Calculated properties

According to DFT (PBE), anduoite (ruthenium diarsenide) has a shear modulus of 106.1 GPa and a Young's modulus of 258 GPa.
According to r2SCAN meta-GGA, tetragonal Cr2LaSi2C [P4/mmm, no. 123] has a shear modulus of 102 GPa and a Young's modulus of 247 GPa.
According to r2SCAN meta-GGA, NaBF4 [Pmn21] has a shear modulus of 11.4 GPa.
According to r2SCAN meta-GGA, Ba2GaAl3Si4 [P-4m2] has a shear modulus of 20 GPa and a Young's modulus of 53 GPa.
According to r2SCAN meta-GGA, rhombohedral YAgTe2 [R-3m, no. 166] has a shear modulus of 14 GPa and a Young's modulus of 39 GPa.
According to r2SCAN meta-GGA, tetragonal ScGeTe [P4/nmm, no. 129] has a shear modulus of 40 GPa and a Young's modulus of 100 GPa.
According to DFT (PBE), V2C [Pbcn] has a shear modulus of 121 GPa and a Young's modulus of 311 GPa.
At the r2SCAN meta-GGA level, Pt8In2Al [P4/mmm] shows a shear modulus of 61 GPa and a Young's modulus of 166 GPa.
At the DFT (PBE) level, hexagonal close-packed zirconium shows a shear modulus of 34.7 GPa and a Young's modulus of 93 GPa. When Zr (P63/mmc) is measured, the shear modulus is 34.8 GPa and the Young's modulus is 94.5 GPa (hcp, average).
According to r²SCAN+rVV10, KAgO [I4/mmm] has a shear modulus of 15 GPa and a Young's modulus of 38 GPa.
According to r2SCAN meta-GGA, hexagonal RuTiGe [P-62m, no. 189] has a shear modulus of 83 GPa and a Young's modulus of 218 GPa.
At the r2SCAN meta-GGA level, tetragonal Au2LuGd2 [P4/mbm, no. 127] shows a shear modulus of 26 GPa and a Young's modulus of 70 GPa.